Relaxed structures from a DFT study of these cases:
- H2 adsorbed on amorphous Ta2O5 with 4.7 OH per nm², carrying the product of O-H* + MoOF4 → O-MoOF3* + HF
- the reaction MoOF3* + H2 → MoHOF2* + HF on amorphous Ta2O5 with 4.7 OH per nm², carrying the product of O-H* + MoOF4 → O-MoOF3* + HF
- the reaction MoOF3* + H2 → MoHF3(OH)* on amorphous Ta2O5 with 4.7 OH per nm², carrying the product of O-H* + MoOF4 → O-MoOF3* + HF

They can include metastable forms and reference structures, such as a clean host or a free molecule. Learned potentials proposed many of the starting structures, and made any amorphous part.

A slab (F3H13MoO67Ta24), relaxed in r2SCAN+rVV10 with the first 49 atoms held:
108
Lattice="11.1278 0 0 -0.443 11.4116 0 0 0 30" pbc="T T F"
H 3.724 9.519 6
H 2.882 7.387 6.176
O 2.842 9.295 6.318
O 2.924 6.495 6.567
H 0.595 9.244 6.573
H 1.854 0.684 7.546
O 0.745 9.534 7.479
H 6.773 5.905 7.679
O 9.882 7.999 7.74
O 7.698 6.181 7.752
O 4.599 10.291 7.785
O 2.536 0.328 8.125
O 4.84 5.154 8.054
Ta 2.679 9.712 8.248
Ta 3.183 6.081 8.387
O 7.596 0.341 8.471
O 9.711 10.951 8.577
H 5.228 4.593 8.747
O 1.61 5.16 8.701
O 10.525 2.332 8.774
O 10.202 5.142 8.752
Ta 9.133 6.652 8.841
O 3.209 7.957 8.753
Ta 5.841 0.005 9.033
O 1.934 2.64 8.963
Ta 10.502 9.309 9.037
O 4.866 1.625 9.154
Ta 9.224 1.087 9.33
Ta 0.371 3.85 9.551
O 7.918 2.576 9.663
O 1.227 9.525 9.707
Ta 3.028 1.444 9.814
O 8.508 8.423 9.819
O 3.427 10.754 9.916
O -0.254 7.551 10.129
O 3.652 5.793 10.381
O 8.093 5.995 10.474
O 5.946 4.169 10.618
O 5.814 10.594 10.649
Ta 7.89 4.029 10.814
O 9.86 3.814 10.904
O 9.649 0.663 11.041
O 5.704 8.032 10.97
O 10.435 9.963 11.014
O 1.763 1.004 11.234
O 3.557 2.826 11.165
O 1.224 3.877 11.188
Ta 7.494 7.897 11.373
O 2.809 8.551 11.393
Ta 4.317 4.614 11.562
Ta 0.796 8.395 11.579
Ta 4.361 9.514 11.559
Ta -0.205 11.393 12.215
O 1.298 6.812 12.513
O 7.673 9.405 12.479
O -0.043 2.017 12.557
O 7.996 3.498 12.579
O 3.797 11.131 12.557
Ta 1.947 2.72 12.71
O 10.199 8.068 12.715
O 1.005 9.977 12.716
O 5.355 5.53 12.894
Ta 10.017 3.575 12.975
O 2.902 4.602 12.952
O 9.938 5.415 13.008
O 7.674 6.824 13.009
O 4.837 8.892 13.316
O 3.604 2.265 13.628
O 9.717 11.068 13.682
O 1.641 0.877 13.784
O 0.754 3.909 13.808
Ta 3.489 0.395 14.097
Ta 1.687 5.764 14.139
Ta 9.617 7.016 14.103
O 7.246 0.076 14.209
Ta 8.177 10.191 14.169
Ta 6.49 5.896 14.343
O 2.954 7.181 14.546
O 9.384 3.142 14.756
O 0.101 6.608 14.962
O 8.646 8.5 14.958
Ta 4.08 8.576 15.029
O 2.929 10.043 15.025
O 6.339 4.222 15.207
O 8.327 5.687 15.16
O 5.605 7.081 15.411
O 4.832 0.799 15.456
O 2.276 4.955 15.729
O 5.667 9.698 15.771
Ta 8.079 3.779 15.924
Ta 6.568 0.383 16.038
O 8.068 10.818 16.155
O 7.351 2.075 16.346
H 2.951 5.047 16.413
H 6.117 9.218 16.492
H 8.36 10.261 16.883
O 3.952 8.063 17.077
F 4.28 5.376 17.422
O 8.851 4.198 17.574
F 6.71 5.903 17.728
Mo 5.136 6.988 17.874
F 6.468 8.393 17.874
O 5.888 11.36 17.864
H 8.51 4.861 18.185
H 5.908 10.557 18.39
O 4.76 7.053 19.491
H -0.125 7.109 22.388
H -0.041 6.407 22.612

A slab (F3H13MoO67Ta24), relaxed in r2SCAN+rVV10 with the first 49 atoms held:
108
Lattice="11.1278 0 0 -0.443 11.4116 0 0 0 30" pbc="T T F"
H 3.724 9.519 6
H 2.882 7.387 6.176
O 2.842 9.295 6.318
O 2.924 6.495 6.567
H 0.595 9.244 6.573
H 1.854 0.684 7.546
O 0.745 9.534 7.479
H 6.773 5.905 7.679
O 9.882 7.999 7.74
O 7.698 6.181 7.752
O 4.599 10.291 7.785
O 2.536 0.328 8.125
O 4.84 5.154 8.054
Ta 2.679 9.712 8.248
Ta 3.183 6.081 8.387
O 7.596 0.341 8.471
O 9.711 10.951 8.577
H 5.228 4.593 8.747
O 1.61 5.16 8.701
O 10.525 2.332 8.774
O 10.202 5.142 8.752
Ta 9.133 6.652 8.841
O 3.209 7.957 8.753
Ta 5.841 0.005 9.033
O 1.934 2.64 8.963
Ta 10.502 9.309 9.037
O 4.866 1.625 9.154
Ta 9.224 1.087 9.33
Ta 0.371 3.85 9.551
O 7.918 2.576 9.663
O 1.227 9.525 9.707
Ta 3.028 1.444 9.814
O 8.508 8.423 9.819
O 3.427 10.754 9.916
O -0.254 7.551 10.129
O 3.652 5.793 10.381
O 8.093 5.995 10.474
O 5.946 4.169 10.618
O 5.814 10.594 10.649
Ta 7.89 4.029 10.814
O 9.86 3.814 10.904
O 9.649 0.663 11.041
O 5.704 8.032 10.97
O 10.435 9.963 11.014
O 1.763 1.004 11.234
O 3.557 2.826 11.165
O 1.224 3.877 11.188
Ta 7.494 7.897 11.373
O 2.809 8.551 11.393
Ta 4.317 4.614 11.562
Ta 0.796 8.395 11.579
Ta 4.361 9.514 11.558
Ta -0.204 11.393 12.214
O 1.3 6.814 12.515
O 7.673 9.406 12.477
O -0.043 2.017 12.558
O 7.996 3.5 12.579
O 3.798 11.131 12.557
Ta 1.947 2.72 12.711
O 10.202 8.069 12.717
O 1.007 9.978 12.715
O 5.357 5.531 12.892
Ta 10.018 3.576 12.974
O 2.903 4.603 12.953
O 9.939 5.416 13.011
O 7.675 6.824 13.009
O 4.836 8.889 13.315
O 3.606 2.267 13.628
O 9.72 11.066 13.682
O 1.644 0.878 13.784
O 0.755 3.909 13.809
Ta 3.493 0.396 14.098
Ta 1.688 5.764 14.14
Ta 9.617 7.018 14.106
O 7.253 0.087 14.208
Ta 8.177 10.194 14.167
Ta 6.493 5.893 14.34
O 2.954 7.181 14.552
O 9.38 3.141 14.754
O 0.103 6.611 14.963
O 8.641 8.502 14.954
Ta 4.083 8.576 15.03
O 2.933 10.044 15.027
O 6.342 4.22 15.203
O 8.329 5.686 15.16
O 5.606 7.078 15.41
O 4.837 0.8 15.454
O 2.274 4.955 15.732
O 5.68 9.698 15.758
Ta 8.083 3.782 15.927
Ta 6.575 0.387 16.038
O 8.073 10.823 16.153
O 7.352 2.078 16.356
H 2.948 5.049 16.416
H 6.139 9.214 16.471
H 8.368 10.268 16.882
O 3.97 8.069 17.08
F 4.282 5.38 17.425
O 8.877 4.192 17.568
F 6.722 5.884 17.701
H 9.919 7.196 17.664
H 9.184 7.321 17.654
F 6.503 8.379 17.848
Mo 5.158 6.985 17.861
O 5.89 11.353 17.861
H 8.581 4.876 18.179
H 5.896 10.546 18.38
O 4.804 7.054 19.483

A slab (F2H12MoO67Ta24), relaxed in r2SCAN+rVV10 with the first 49 atoms held:
106
Lattice="11.1278 0 0 -0.443 11.4116 0 0 0 30" pbc="T T F"
H 3.724 9.519 6
H 2.882 7.387 6.176
O 2.842 9.295 6.318
O 2.924 6.495 6.567
H 0.595 9.244 6.573
H 1.854 0.684 7.546
O 0.745 9.534 7.479
H 6.773 5.905 7.679
O 9.882 7.999 7.74
O 7.698 6.181 7.752
O 4.599 10.291 7.785
O 2.536 0.328 8.125
O 4.84 5.154 8.054
Ta 2.679 9.712 8.248
Ta 3.183 6.081 8.387
O 7.596 0.341 8.471
O 9.711 10.951 8.577
H 5.228 4.593 8.747
O 1.61 5.16 8.701
O 10.525 2.332 8.774
O 10.202 5.142 8.752
Ta 9.133 6.652 8.841
O 3.209 7.957 8.753
Ta 5.841 0.005 9.033
O 1.934 2.64 8.963
Ta 10.502 9.309 9.037
O 4.866 1.625 9.154
Ta 9.224 1.087 9.33
Ta 0.371 3.85 9.551
O 7.918 2.576 9.663
O 1.227 9.525 9.707
Ta 3.028 1.444 9.814
O 8.508 8.423 9.819
O 3.427 10.754 9.916
O -0.254 7.551 10.129
O 3.652 5.793 10.381
O 8.093 5.995 10.474
O 5.946 4.169 10.618
O 5.814 10.594 10.649
Ta 7.89 4.029 10.814
O 9.86 3.814 10.904
O 9.649 0.663 11.041
O 5.704 8.032 10.97
O 10.435 9.963 11.014
O 1.763 1.004 11.234
O 3.557 2.826 11.165
O 1.224 3.877 11.188
Ta 7.494 7.897 11.373
O 2.809 8.551 11.393
Ta 4.315 4.612 11.559
Ta 0.8 8.396 11.576
Ta 4.363 9.517 11.564
Ta -0.202 11.393 12.214
O 1.292 6.803 12.504
O 7.68 9.403 12.479
O 3.793 11.148 12.547
O -0.044 2.019 12.561
O 7.995 3.501 12.581
Ta 1.946 2.723 12.712
O 10.207 8.071 12.724
O 1.007 9.977 12.714
O 2.902 4.607 12.948
O 5.359 5.523 12.89
Ta 10.019 3.577 12.978
O 9.934 5.418 13.009
O 7.677 6.825 13.011
O 4.842 8.919 13.316
O 3.601 2.28 13.637
O 9.724 11.064 13.684
O 1.646 0.88 13.78
O 0.756 3.914 13.812
Ta 3.495 0.403 14.093
Ta 1.694 5.772 14.132
Ta 9.621 7.015 14.105
O 7.258 0.077 14.209
Ta 8.184 10.188 14.171
Ta 6.488 5.905 14.334
O 2.942 7.209 14.512
O 9.388 3.152 14.76
O 0.104 6.6 14.967
O 8.651 8.496 14.966
Ta 4.068 8.586 15.036
O 2.927 10.064 15.028
O 6.33 4.223 15.212
O 8.319 5.691 15.169
O 4.849 0.806 15.448
O 5.594 7.094 15.375
O 2.326 4.979 15.719
O 5.683 9.696 15.767
Ta 8.056 3.772 15.914
Ta 6.575 0.372 16.038
O 8.082 10.818 16.156
O 7.368 2.064 16.355
H 3.028 5.032 16.377
H 6.113 9.211 16.496
H 8.372 10.259 16.882
O 3.921 8.076 17.039
F 4.399 5.33 17.462
O 8.719 4.259 17.598
H 6.566 6.145 17.628
Mo 5.09 7.008 17.924
F 6.433 8.399 17.923
O 5.889 11.354 17.865
H 8.532 5.036 18.132
H 5.888 10.558 18.401
O 4.81 7.003 19.566

A slab (F3H13MoO67Ta24), relaxed in r2SCAN+rVV10 with the first 49 atoms held:
108
Lattice="11.1278 0 0 -0.443 11.4116 0 0 0 30" pbc="T T F"
H 3.724 9.519 6
H 2.882 7.387 6.176
O 2.842 9.295 6.318
O 2.924 6.495 6.567
H 0.595 9.244 6.573
H 1.854 0.684 7.546
O 0.745 9.534 7.479
H 6.773 5.905 7.679
O 9.882 7.999 7.74
O 7.698 6.181 7.752
O 4.599 10.291 7.785
O 2.536 0.328 8.125
O 4.84 5.154 8.054
Ta 2.679 9.712 8.248
Ta 3.183 6.081 8.387
O 7.596 0.341 8.471
O 9.711 10.951 8.577
H 5.228 4.593 8.747
O 1.61 5.16 8.701
O 10.525 2.332 8.774
O 10.202 5.142 8.752
Ta 9.133 6.652 8.841
O 3.209 7.957 8.753
Ta 5.841 0.005 9.033
O 1.934 2.64 8.963
Ta 10.502 9.309 9.037
O 4.866 1.625 9.154
Ta 9.224 1.087 9.33
Ta 0.371 3.85 9.551
O 7.918 2.576 9.663
O 1.227 9.525 9.707
Ta 3.028 1.444 9.814
O 8.508 8.423 9.819
O 3.427 10.754 9.916
O -0.254 7.551 10.129
O 3.652 5.793 10.381
O 8.093 5.995 10.474
O 5.946 4.169 10.618
O 5.814 10.594 10.649
Ta 7.89 4.029 10.814
O 9.86 3.814 10.904
O 9.649 0.663 11.041
O 5.704 8.032 10.97
O 10.435 9.963 11.014
O 1.763 1.004 11.234
O 3.557 2.826 11.165
O 1.224 3.877 11.188
Ta 7.494 7.897 11.373
O 2.809 8.551 11.393
Ta 4.317 4.615 11.562
Ta 0.796 8.395 11.579
Ta 4.361 9.514 11.559
Ta -0.204 11.393 12.214
O 1.299 6.813 12.514
O 7.674 9.405 12.478
O -0.043 2.018 12.558
O 7.996 3.498 12.579
O 3.797 11.131 12.557
Ta 1.947 2.72 12.71
O 10.2 8.069 12.715
O 1.006 9.977 12.715
O 5.355 5.531 12.894
Ta 10.017 3.575 12.975
O 2.902 4.602 12.953
O 9.938 5.415 13.008
O 7.674 6.824 13.01
O 4.835 8.891 13.316
O 3.604 2.266 13.628
O 9.721 11.067 13.683
O 1.642 0.877 13.784
O 0.754 3.909 13.808
Ta 3.49 0.395 14.097
Ta 1.687 5.763 14.139
Ta 9.617 7.016 14.103
O 7.251 0.079 14.207
Ta 8.18 10.192 14.168
Ta 6.49 5.896 14.343
O 2.952 7.181 14.55
O 9.383 3.143 14.757
O 0.1 6.609 14.963
O 8.647 8.5 14.958
Ta 4.078 8.577 15.03
O 2.928 10.044 15.026
O 6.339 4.222 15.205
O 8.327 5.687 15.16
O 5.604 7.082 15.412
O 4.834 0.8 15.454
O 2.275 4.954 15.73
O 5.667 9.699 15.768
Ta 8.079 3.781 15.925
Ta 6.571 0.385 16.037
O 8.069 10.818 16.154
O 7.351 2.076 16.35
H 2.951 5.048 16.412
H 6.123 9.217 16.484
H 8.356 10.26 16.883
O 3.955 8.066 17.078
F 4.279 5.379 17.426
O 8.85 4.202 17.575
F 6.714 5.899 17.723
Mo 5.142 6.989 17.871
F 6.475 8.393 17.867
O 5.891 11.358 17.863
H 8.506 4.871 18.178
H 5.884 10.545 18.373
O 4.771 7.056 19.49
H -0.273 7.546 22.082
H -0.067 6.881 22.336

A slab (F3H13MoO67Ta24), relaxed in r2SCAN+rVV10 with the first 49 atoms held:
108
Lattice="11.1278 0 0 -0.443 11.4116 0 0 0 30" pbc="T T F"
H 3.724 9.519 6
H 2.882 7.387 6.176
O 2.842 9.295 6.318
O 2.924 6.495 6.567
H 0.595 9.244 6.573
H 1.854 0.684 7.546
O 0.745 9.534 7.479
H 6.773 5.905 7.679
O 9.882 7.999 7.74
O 7.698 6.181 7.752
O 4.599 10.291 7.785
O 2.536 0.328 8.125
O 4.84 5.154 8.054
Ta 2.679 9.712 8.248
Ta 3.183 6.081 8.387
O 7.596 0.341 8.471
O 9.711 10.951 8.577
H 5.228 4.593 8.747
O 1.61 5.16 8.701
O 10.525 2.332 8.774
O 10.202 5.142 8.752
Ta 9.133 6.652 8.841
O 3.209 7.957 8.753
Ta 5.841 0.005 9.033
O 1.934 2.64 8.963
Ta 10.502 9.309 9.037
O 4.866 1.625 9.154
Ta 9.224 1.087 9.33
Ta 0.371 3.85 9.551
O 7.918 2.576 9.663
O 1.227 9.525 9.707
Ta 3.028 1.444 9.814
O 8.508 8.423 9.819
O 3.427 10.754 9.916
O -0.254 7.551 10.129
O 3.652 5.793 10.381
O 8.093 5.995 10.474
O 5.946 4.169 10.618
O 5.814 10.594 10.649
Ta 7.89 4.029 10.814
O 9.86 3.814 10.904
O 9.649 0.663 11.041
O 5.704 8.032 10.97
O 10.435 9.963 11.014
O 1.763 1.004 11.234
O 3.557 2.826 11.165
O 1.224 3.877 11.188
Ta 7.494 7.897 11.373
O 2.809 8.551 11.393
Ta 4.317 4.615 11.563
Ta 0.796 8.395 11.578
Ta 4.362 9.515 11.56
Ta -0.204 11.393 12.214
O 1.295 6.811 12.511
O 7.676 9.404 12.478
O -0.043 2.017 12.557
O 7.996 3.496 12.579
O 3.796 11.131 12.557
Ta 1.947 2.72 12.71
O 10.198 8.068 12.713
O 1.004 9.976 12.716
O 5.354 5.531 12.896
Ta 10.016 3.573 12.975
O 2.901 4.602 12.951
O 9.937 5.414 13.006
O 7.671 6.823 13.01
O 4.837 8.894 13.318
O 3.603 2.266 13.629
O 9.718 11.072 13.683
O 1.641 0.878 13.784
O 0.754 3.908 13.808
Ta 3.489 0.395 14.097
Ta 1.684 5.763 14.137
Ta 9.616 7.013 14.099
O 7.237 0.061 14.206
Ta 8.181 10.19 14.17
Ta 6.487 5.901 14.345
O 2.952 7.18 14.538
O 9.385 3.145 14.757
O 0.099 6.61 14.962
O 8.644 8.496 14.957
Ta 4.073 8.576 15.029
O 2.923 10.042 15.022
O 6.334 4.226 15.211
O 8.324 5.687 15.159
O 5.602 7.086 15.414
O 4.83 0.798 15.458
O 2.276 4.957 15.727
O 5.649 9.697 15.788
Ta 8.073 3.778 15.921
Ta 6.567 0.378 16.038
O 8.066 10.816 16.151
O 7.351 2.071 16.338
H 2.955 5.042 16.408
H 6.096 9.221 16.513
H 8.38 10.27 16.88
O 3.924 8.047 17.072
F 4.287 5.361 17.417
O 8.821 4.208 17.58
H 9.183 8.501 17.684
F 6.704 5.932 17.754
Mo 5.108 6.986 17.886
F 6.418 8.411 17.91
O 5.897 11.364 17.868
H 8.466 4.878 18.175
H 9.477 8.914 18.23
H 5.919 10.558 18.388
O 4.706 7.04 19.497

A slab (F3H11MoO67Ta24), relaxed in r2SCAN+rVV10 with the first 49 atoms held:
106
Lattice="11.1278 0 0 -0.443 11.4116 0 0 0 30" pbc="T T F"
H 3.724 9.519 6
H 2.882 7.387 6.176
O 2.842 9.295 6.318
O 2.924 6.495 6.567
H 0.595 9.244 6.573
H 1.854 0.684 7.546
O 0.745 9.534 7.479
H 6.773 5.905 7.679
O 9.882 7.999 7.74
O 7.698 6.181 7.752
O 4.599 10.292 7.785
O 2.536 0.328 8.125
O 4.84 5.154 8.054
Ta 2.679 9.712 8.248
Ta 3.183 6.081 8.387
O 7.596 0.341 8.471
O 9.711 10.951 8.577
H 5.228 4.592 8.747
O 1.61 5.16 8.701
O 10.525 2.332 8.774
O 10.202 5.142 8.752
Ta 9.133 6.652 8.841
O 3.209 7.957 8.753
Ta 5.841 0.005 9.033
O 1.934 2.64 8.963
Ta 10.502 9.309 9.037
O 4.866 1.625 9.154
Ta 9.224 1.087 9.33
Ta 0.372 3.85 9.551
O 7.918 2.576 9.663
O 1.227 9.526 9.707
Ta 3.028 1.444 9.814
O 8.508 8.423 9.819
O 3.427 10.754 9.916
O -0.254 7.551 10.128
O 3.652 5.792 10.381
O 8.093 5.994 10.474
O 5.946 4.169 10.618
O 5.814 10.594 10.649
Ta 7.89 4.029 10.814
O 9.86 3.814 10.904
O 9.649 0.663 11.041
O 5.704 8.032 10.97
O 10.435 9.963 11.014
O 1.763 1.004 11.234
O 3.557 2.826 11.165
O 1.224 3.877 11.188
Ta 7.494 7.897 11.373
O 2.809 8.551 11.393
Ta 4.317 4.615 11.563
Ta 0.796 8.395 11.579
Ta 4.361 9.515 11.56
Ta -0.203 11.393 12.213
O 1.299 6.813 12.514
O 7.676 9.405 12.477
O -0.043 2.018 12.557
O 7.996 3.499 12.579
O 3.797 11.131 12.557
Ta 1.947 2.72 12.71
O 10.201 8.069 12.716
O 1.006 9.977 12.715
O 5.355 5.532 12.894
Ta 10.018 3.575 12.974
O 2.902 4.602 12.953
O 9.938 5.416 13.007
O 7.673 6.824 13.009
O 4.835 8.892 13.318
O 3.604 2.266 13.628
O 9.721 11.07 13.684
O 1.642 0.878 13.783
O 0.754 3.908 13.808
Ta 3.489 0.395 14.097
Ta 1.687 5.762 14.139
Ta 9.618 7.015 14.102
O 7.247 0.072 14.207
Ta 8.182 10.191 14.167
Ta 6.49 5.898 14.343
O 2.953 7.179 14.548
O 9.385 3.143 14.756
O 0.101 6.608 14.963
O 8.646 8.5 14.957
Ta 4.076 8.577 15.031
O 2.925 10.043 15.025
O 6.338 4.223 15.206
O 8.327 5.687 15.158
O 5.605 7.084 15.412
O 4.833 0.8 15.454
O 2.275 4.953 15.73
O 5.659 9.699 15.776
Ta 8.078 3.78 15.922
Ta 6.57 0.383 16.037
O 8.066 10.816 16.154
O 7.351 2.075 16.343
H 2.952 5.044 16.412
H 6.113 9.218 16.494
H 8.357 10.261 16.884
O 3.949 8.06 17.078
F 4.282 5.374 17.423
O 8.843 4.201 17.575
F 6.712 5.903 17.73
Mo 5.136 6.987 17.874
F 6.465 8.395 17.873
O 5.892 11.363 17.865
H 8.493 4.869 18.176
H 5.888 10.555 18.382
O 4.759 7.052 19.491

A slab (F3H13MoO67Ta24), relaxed in r2SCAN+rVV10 with the first 49 atoms held:
108
Lattice="11.1278 0 0 -0.443 11.4116 0 0 0 30" pbc="T T F"
H 3.724 9.519 6
H 2.882 7.387 6.176
O 2.842 9.295 6.318
O 2.924 6.495 6.567
H 0.595 9.244 6.573
H 1.854 0.684 7.546
O 0.745 9.534 7.479
H 6.773 5.905 7.679
O 9.882 7.999 7.74
O 7.698 6.181 7.752
O 4.599 10.292 7.785
O 2.536 0.328 8.125
O 4.84 5.154 8.054
Ta 2.679 9.712 8.248
Ta 3.183 6.081 8.387
O 7.596 0.341 8.471
O 9.711 10.951 8.577
H 5.228 4.592 8.747
O 1.61 5.16 8.701
O 10.525 2.332 8.774
O 10.202 5.142 8.752
Ta 9.133 6.652 8.841
O 3.209 7.957 8.753
Ta 5.841 0.005 9.033
O 1.934 2.64 8.963
Ta 10.502 9.309 9.037
O 4.866 1.625 9.154
Ta 9.224 1.087 9.33
Ta 0.372 3.85 9.551
O 7.918 2.576 9.663
O 1.227 9.526 9.707
Ta 3.028 1.444 9.814
O 8.508 8.423 9.819
O 3.427 10.754 9.916
O -0.254 7.551 10.128
O 3.652 5.792 10.381
O 8.093 5.994 10.474
O 5.946 4.169 10.618
O 5.814 10.594 10.649
Ta 7.89 4.029 10.814
O 9.86 3.814 10.904
O 9.649 0.663 11.041
O 5.704 8.032 10.97
O 10.435 9.963 11.014
O 1.763 1.004 11.234
O 3.557 2.826 11.165
O 1.224 3.877 11.188
Ta 7.494 7.897 11.373
O 2.809 8.551 11.393
Ta 4.356 9.52 11.545
Ta 4.317 4.615 11.564
Ta 0.793 8.391 11.583
Ta -0.206 11.392 12.216
O 1.303 6.814 12.52
O 7.675 9.401 12.48
O -0.042 2.017 12.556
O 7.996 3.497 12.58
O 3.795 11.122 12.557
Ta 1.948 2.719 12.71
O 10.201 8.064 12.718
O 1.004 9.976 12.716
O 5.354 5.532 12.894
Ta 10.017 3.572 12.979
O 2.903 4.598 12.956
O 9.941 5.413 13.006
O 7.674 6.822 13.008
O 4.841 8.893 13.307
O 3.604 2.255 13.623
O 9.715 11.072 13.684
O 1.637 0.874 13.787
O 0.756 3.906 13.812
Ta 3.482 0.386 14.099
Ta 1.691 5.759 14.149
Ta 9.617 7.007 14.104
O 7.229 0.046 14.213
Ta 8.18 10.184 14.174
Ta 6.488 5.903 14.344
O 2.962 7.169 14.558
O 9.39 3.142 14.76
O 0.101 6.601 14.967
O 8.65 8.492 14.957
Ta 4.1 8.571 15.003
O 2.93 10.027 15.015
O 6.326 4.224 15.212
O 8.321 5.681 15.158
O 5.615 7.104 15.395
O 4.816 0.793 15.465
O 2.281 4.95 15.74
O 5.627 9.694 15.801
Ta 8.055 3.762 15.912
Ta 6.552 0.36 16.046
O 8.053 10.791 16.161
O 7.35 2.053 16.334
H 2.996 5.056 16.383
H 6.043 9.212 16.559
H 8.31 10.207 16.881
O 3.949 8.049 17.111
F 4.4 5.375 17.276
O 8.732 4.236 17.59
F 6.654 6.004 17.922
F 6.379 8.509 17.884
O 5.893 11.342 17.876
Mo 5.047 7.019 17.996
H 8.343 4.94 18.125
H 5.933 10.505 18.351
H 3.783 6.482 18.935
O 5.291 7.632 19.786
H 4.714 7.252 20.453
